First-principles data

crystal  method  remark  valence offset (film less substrate) [eV]  conduction offset (film less substrate) [eV]
CaSe(100) [Fm-3m]/SrZrO3(100) [Pm-3m] junction  r2SCAN+rVV10 with HSE06 band edges  -  2.38  0.379
La2O3(110) [Ia-3]/CdS(110) [F-43m] junction  r2SCAN+rVV10 with HSE06 band edges  -  -0.929  1.87
Fm-3m AgBr(111) on P63mc CdS(10-10)  r2SCAN+rVV10 with HSE06 band edges  -  0.156  -0.0911
CdSe(110) [F-43m]/AlSb(110) [F-43m] junction  r2SCAN+rVV10 with HSE06 band edges  -  -1.11  -1.28
Fm-3m NaBr(110) on F-43m CdSe(110), fit 3  r2SCAN+rVV10 with HSE06 band edges  -  -1.65  2.29
MgO(100) [Fm-3m]/ScNiSb(110) [F-43m] junction  r2SCAN+rVV10 with HSE06 band edges  -  -4.11  2.23
LaOBr(001) [P4/nmm]/Ba2SnO4(001) [I4/mmm] junction  r2SCAN+rVV10 with HSE06 band edges  -  -2.73  -2.13
WO3(001) [P4/nmm]/SrMnO3(100) [Pm-3m] junction  r2SCAN+rVV10 with HSE06 band edges  -  -0.572  -0.859
P-3m1 CaO2H2(0001) on R-3m Cs2O(0001)  r2SCAN+rVV10 with HSE06 band edges  -  -3.70  0.176
Fm-3m NaCl(100) on P4/nmm PrSF(001), fit 2  r2SCAN+rVV10 with HSE06 band edges  4f levels left out  -1.29  3.31
MgTe(11-20) [P6_3mc]/Zn3Mo2O9(001) [P2_1/m] junction  r2SCAN+rVV10 with HSE06 band edges  -  1.72  0.429
Fm-3m BaF2(110) on Fddd Ag2SeO4(011)  r2SCAN+rVV10 with HSE06 band edges  -  -2.78  4.02
Ar(100) [Fm-3m]/BaGeO3(001) [P2_12_12_1] junction  r2SCAN+rVV10 with HSE06 band edges  -  -4.40  0.511
LaAlO3(110) [Pm-3m]/PbSe(110) [Fm-3m] junction  r2SCAN+rVV10 with HSE06 band edges  -  -2.56  1.99
CdS(10-10) [P6_3mc]/SrWO4(101) [I4_1/a] junction  r2SCAN+rVV10 with HSE06 band edges  -  1.79  -1.97
R-3m CaCN2(01-12) on R-3m CdCN2(01-12)  r2SCAN+rVV10 with HSE06 band edges  -  -0.357  0.900
LiBr(100) [Fm-3m]/BaWO4(001) [I4_1/a] junction  r2SCAN+rVV10 with HSE06 band edges  -  1.51  1.43
P-3m1 MgCl2(0001) on I-4 InPS4(100)  r2SCAN+rVV10 with HSE06 band edges  -  -1.56  1.98
KCl(110) [Fm-3m]/RbHoSe2(10-14) [R-3m] junction  r2SCAN+rVV10 with HSE06 band edges  4f levels left out  -3.05  0.981
ScCl3(0001) [R-3]/Ca2Pt3O8(0001) [R-3m] junction  r2SCAN+rVV10 with HSE06 band edges  -  -3.35  -1.16
P21/c TaON(100) on Ia-3 Lu2O3(100)  r2SCAN+rVV10 with HSE06 band edges  -  0.236  -2.40
SiO2(01-11) [P3_221]/BAs(110) [F-43m] junction  r2SCAN+rVV10 with HSE06 band edges  -  -3.75  2.36
LaAlO3(10-14) [R-3c]/KPrO2(10-14) [R-3m] junction  r2SCAN+rVV10 with HSE06 band edges  4f levels left out  -0.453  -0.233
TiO2(110) [P4_2/mnm]/MgH2(110) [P4_2/mnm] junction  r2SCAN+rVV10 with HSE06 band edges  -  -0.783  -2.29